Computed values

Within HSE06-D3(BJ)//r2SCAN+rVV10, the reaction O-H* + Si2Cl6 + NMe3 → O-Si(SiCl3)Cl2* + NMe3·HCl (first ligand exchange; SiCl3 = trichlorosilyl) on α-cristobalite SiO2(101) with 4.9 single silanols per nm² (1.63 nm² cell) (remark: not checked against measurements) is found to have a co-adsorption energy of both molecules before reaction (negative if bound) of -1.60 eV and a reaction energy (from the separated reactants to the separated products, at the best site found) of -1.52 eV. Co 4-mer on Si(111) with a complete CH3 termination of one CH3 on every top Si atom (putative global minimum, unreacted with the surface) was studied in HSE06+D3(BJ)//r2SCAN+rVV10 (remark: the same calculation in r2SCAN+rVV10 missed its lab check; may include a change of the surface itself; an atom lies within the surface; the lowest form lies wholly beneath the top layer; its magnetic state differs between methods; the flat form isn't level), where its binding energy per atom against isolated adatoms (positive if bound) equals 0.27 eV, its binding energy per atom against free atoms (positive if bound) equals 2.55 eV and its energy to split into adsorbed clusters of 2 and 2 atoms equals 0.96 eV. Within harmonic transition-state theory on rev-vdW-DF2, ligand detachment on Al-terminated Ni2Al3(10-11) (Al(N(CH3)2) → Al + N(CH3)2, all species adsorbed) (remark: this method missed its lab check on barriers) is found to have a log10 of the forward rate constant in s⁻¹ (200 °C) of 6.0, a log10 of the forward rate constant in s⁻¹ (300 °C) of 7.3, a log10 of the forward rate constant in s⁻¹ (400 °C) of 8.3 and a log10 of the backward rate constant in s⁻¹ (300 °C, per site at unit coverages) of 2.8. In at the Mo/TiN coincidence phase boundary, (110) plane of Mo against the Ti-terminated (111) plane of TiN (solute coverage 1 atom per 0.98 nm², 14:13 coincidence cell, 0.8° rotation, TiN strained 0.2% and -2.7%) was studied in DFT (PBEsol) (remark: not checked against measurements; an idealized interface, with no sites tried inside the TiN), where its segregation energy from a substitutional site in bulk Mo (negative if bound) (most stable site) equals -0.61 eV. one sulfur atom introduced into the amorphous TiSi structure (in one cell, at the highest saddle of the easiest endless path, with nearby atoms Si 2.20, Ti 2.25, Ti 2.32, Ti 2.33 Å away) was studied in DFT (r2SCAN) (remark: a learned potential made the glass; no mode is imaginary here, as the unstable one also moves the host), where its vibrational frequency of S in the fixed host (lowest of three modes) equals 131 cm⁻¹, its vibrational frequency of S in the fixed host (middle of three modes) equals 327 cm⁻¹ and its vibrational frequency of S in the fixed host (highest of three modes) equals 449 cm⁻¹. C grain boundary diffusion along the Σ9 (114)[1-10] symmetric tilt boundary in fcc Rh was studied in RPBE (remark: the same calculation in r2SCAN missed its lab check), where its segregation energy from its most stable site in bulk Rh (negative if bound) equals -0.45 eV. Within RPBE//rev-vdW-DF2, atomic H adsorbed on Si-terminated tetragonal WSi2(112) precovered with 9.6 H per nm² (1.24 nm² cell) (remark: the same calculation in rev-vdW-DF2 missed its lab check on clean surfaces; the layer rearranges into a higher form than its reference, and a lower one may exist) is found to have a formation energy (against H2(g)) of 0.16 eV and a change in adsorption energy from the clean surface (positive if weaker) of 0.68 eV. Within HSE06 ΔSCF on r2SCAN+rVV10 geometries, a C atom (bonded to 3 H and C; 2.9 Å above the adsorbate-free surface's top heavy atom; one of 2 alike) of intact adsorbed AlEt3 on bare GaAs(110) surface (at a coverage of 0.74/nm²) (remark: not checked against measurements; partly dissociated, with a bond stretched by over 18%) is found to have a core-level C 1s binding-energy shift (relative to C bonded to 3 H and C in gaseous AlEt3) of -0.79 eV. Within DFT (r2SCAN), La_Ti in an amorphous-HfO2 stack between TiN(001) electrodes carrying 5.2×10¹⁴ additional O per cm² (1.2 Å from the terminating plane of the electrode at interface 1, local bonding 5 N + 1 O, density per area 8.6×10¹³ cm⁻²) (remark: one site in one model) is found to have a length of the La atom's shortest bond, to O of 2.430 Å and a Bader charge of the La atom of 2.06 e. Within DFT (r2SCAN), an O atom (bonded to 2 In and 1 Zn; 2.89 Å from the defect) at interstitial H (charge -1; as a hydroxyl; nearest metals In at 2.6 Å, In at 2.6 Å, In at 2.7 Å, Zn at 2.9 Å and In at 2.9 Å) in amorphous indium zinc oxide with an atomic In:Zn ratio of 5:1 (remark: such values missed their lab check; a learned potential made the glass; it may ionize in a larger cell; metals trap two of the electrons, and in HSE06 such forms are almost never as stable as charge +1; includes a lasting rearrangement of the glass; the sign means little, as η is near 1) is found to have a quadrupole coupling C_Q of ¹⁷O of -3.82 MHz and a field-gradient asymmetry η of 0.94. An O atom (neighbours Ga at 1.82 Å (which has 4 O), Ga at 1.91 Å (5 O), In at 2.17 Å (6 O)) in amorphous In-Ga-Zn oxide (In:Ga:Zn = 2:3:1) (defect-free, quenched sample 6, 1 eV broadening, energy scale calibrated to ZnO's measured peak) was studied in r2SCAN with half a core hole (remark: such values missed their lab check; a learned potential made the glass), where its onset of the O K-edge absorption (where the cross-section reaches 0.25 Mb) equals 532.60 eV, its centroid of the O K-edge absorption (over 528 to 548 eV) equals 539.35 eV, its peak energy of the O K-edge absorption (1st of 2 peaks) equals 533.9 eV and its peak energy of the O K-edge absorption (2nd of 2 peaks) equals 540.0 eV. interstitial H in amorphous In-W oxide (In:W = 14:1) (charge +1, as a hydroxyl whose O is bonded to In at 2.16 Å, In at 2.31 Å, In at 2.36 Å, with the next O 2.4 Å from H) was studied in DFT (r2SCAN) (remark: a learned potential made the glass; this method's wavenumbers just missed their lab check), where its harmonic O-H stretch wavenumber equals 3669 cm-1, its O-H bond length equals 0.970 Å and its Bader charge of H equals 0.58 e. Within ωB97M-V/SMD//B3LYP-D4, the intermediate in the aqueous oxidation of the Si-H bond of Si(SiH3)2F-H (a cluster model of silicon) by H2O2 with HCl (3 further explicit waters, etchant at 1 mol/L, its parts already together, multistep oxidation; at this point: adduct) is found to have a Si-H Wiberg bond order (bond to the leaving group) of 0.89, an intrinsic atomic orbital charge on the central Si of 0.75 e, an intrinsic atomic orbital charge on the leaving H of -0.17 e and a Si-O Wiberg bond order (new bond) of 0.38. Within r2SCAN ΔSCF on r2SCAN+rVV10 geometries, an F atom (bonded to Xe; accepting an H bond from O) of intact adsorbed XeF2 on TiO2(001) (anatase, hydroxylated, terminal OH at 4.7 nm⁻²) (at a coverage of 0.78/nm²) (remark: not checked against measurements; the real surface's full reconstruction is left out; at best metastable, as a reacted form is lower) is found to have an initial-state part of the F 1s shift (relative to F bonded to Xe in gaseous XeF2) of 0.96 eV. C on O's site next to interstitial H in bixbyite In2O3 (space group Ia-3) (net spin 0 μB at charge +3 and 1 μB at charge +2, in a metastable form at charge +3) was studied in hybrid DFT (HSE06) (remark: it has rearranged away from the named sites; one charge is never the lowest (negative U); from an extrapolated curve; such values missed their lab check), where its relaxation energy (charge +2, from the geometry of charge +3) equals 1.34 eV and its Huang Rhys factor (charge +2, from the geometry of charge +3) equals 43. the vapor-phase oxidative addition (OA) step Co(CO)3 + CH4 → CoH(CH3)(CO)3 was studied in ωB97X-D3(BJ), where its activation entropy at 298 K and 1 bar (from separated reactants, doublet path) equals -123.6 J/(mol K) and its zero-point contribution to the activation enthalpy (from separated reactants, doublet path) equals -3.0 kJ/mol.